{"compound": "Cd3HgS2Se2", "space_group": "R3m", "system": "+3% biaxial strain in the (10-10) plane", "method": "Stillinger-Weber (force field)", "mean atomic volume [A^3/atom]": 27.3}